tetragonal Cu2PdS4Sn in #121
functional: r²SCAN
cell volume per atom: 19.8 Å3/atom

monoclinic La4RuSe3 in #13
functional: r²SCAN+rVV10
g(E_F): 0.56 per eV per atom